orthorhombic TlNCl (space group No. 71); r²SCAN+rVV10; Cl 3p PDOS per atom integrated over occupied states: 5.4; Cl 3p-band center vs. VBM (occupied states): -1.60 eV
hexagonal La6RuBi2 (space group No. 189); r²SCAN+rVV10; Bi 6s PDOS per atom integrated over occupied states: 1.6; barycentre of the filled part of the Bi 6s band referenced to the Fermi energy: -10.85 eV; Bi 6p PDOS per atom integrated over occupied states: 3.6; barycentre of the filled part of the Bi 6p band referenced to the Fermi energy: -2.50 eV
rhombohedral BaSrCuZn (space group No. 160); r²SCAN+rVV10; Ba 5p PDOS per atom integrated over occupied states: 6.0; barycentre of the filled part of the Ba 5p band referenced to the Fermi energy: -14.29 eV; Cu 3d PDOS per atom integrated over occupied states: 9.9; barycentre of the filled part of the Cu 3d band referenced to the Fermi energy: -3.01 eV; Zn 3d PDOS per atom integrated over occupied states: 10; barycentre of the filled part of the Zn 3d band referenced to the Fermi energy: -7.40 eV
tetragonal NaTcRhP2 (space group No. 119); r²SCAN; Tc 4d PDOS per atom integrated over occupied states: 6.4; barycentre of the filled part of the Tc 4d band referenced to the Fermi energy: -2.69 eV; Rh 4d PDOS per atom integrated over occupied states: 8.3; barycentre of the filled part of the Rh 4d band referenced to the Fermi energy: -3.46 eV; P 3p PDOS per atom integrated over occupied states: 3.5; barycentre of the filled part of the P 3p band referenced to the Fermi energy: -4.93 eV
rhombohedral RbNaB2Cl8 (space group No. 166); r²SCAN+rVV10; Rb 4p PDOS per atom integrated over occupied states: 6.0; Rb 4p-band center vs. VBM (occupied states): -8.88 eV; B 2p PDOS per atom integrated over occupied states: 2.1; Cl 3p PDOS per atom integrated over occupied states: 5.3; Cl 3p-band center vs. VBM (occupied states): -1.74 eV
monoclinic Hf2Pd2Ga3 (space group No. 12); r²SCAN; Hf 5d PDOS per atom integrated over occupied states: 2.9; barycentre of the filled part of the Hf 5d band referenced to the Fermi energy: -2.46 eV; Pd 4d PDOS per atom integrated over occupied states: 9.2; barycentre of the filled part of the Pd 4d band referenced to the Fermi energy: -3.82 eV; Ga 4s PDOS per atom integrated over occupied states: 1.0; barycentre of the filled part of the Ga 4s band referenced to the Fermi energy: -7.51 eV
SrMg2V2O8 (space group I41cd); r²SCAN; V 3d PDOS per atom integrated over occupied states: 2.9; V 3d-band center vs. VBM (occupied states): -2.91 eV; O 2p PDOS per atom integrated over occupied states: 5.0; O 2p-band center vs. VBM (occupied states): -1.86 eV
rhombohedral Ti4CrCo10Ge5 (space group No. 166); r²SCAN; Ge 4s PDOS per atom integrated over occupied states: 1.4; barycentre of the filled part of the Ge 4s band referenced to the Fermi energy: -10.22 eV; Ge 4p PDOS per atom integrated over occupied states: 3.3; barycentre of the filled part of the Ge 4p band referenced to the Fermi energy: -4.57 eV
Y2AgZn2 (space group C2/m); r²SCAN; Y 4d PDOS per atom integrated over occupied states: 2.3; barycentre of the filled part of the Y 4d band referenced to the Fermi energy: -1.65 eV; Ag 4d PDOS per atom integrated over occupied states: 9.8; barycentre of the filled part of the Ag 4d band referenced to the Fermi energy: -5.34 eV; Zn 3d PDOS per atom integrated over occupied states: 9.9; barycentre of the filled part of the Zn 3d band referenced to the Fermi energy: -7.31 eV
Yb2MgSe4 (space group Fd-3m); r²SCAN+rVV10; Yb 5d PDOS per atom integrated over occupied states: 1.9; Yb 4f PDOS per atom integrated over occupied states: 13.3; barycentre of the filled part of the Yb 4f band referenced to the Fermi energy: -1.42 eV; Se 4p PDOS per atom integrated over occupied states: 4.8; barycentre of the filled part of the Se 4p band referenced to the Fermi energy: -1.72 eV
Ta2Nb10RhAu3 (space group Pmmm); r²SCAN; Au 5d PDOS per atom integrated over occupied states: 9.4; barycentre of the filled part of the Au 5d band referenced to the Fermi energy: -5.77 eV
triclinic NbV6W2 (space group No. 2); r²SCAN; Nb 4d PDOS per atom integrated over occupied states: 4.5; barycentre of the filled part of the Nb 4d band referenced to the Fermi energy: -1.88 eV; V 3d PDOS per atom integrated over occupied states: 3.9; barycentre of the filled part of the V 3d band referenced to the Fermi energy: -1.47 eV; W 5d PDOS per atom integrated over occupied states: 5.1; barycentre of the filled part of the W 5d band referenced to the Fermi energy: -2.44 eV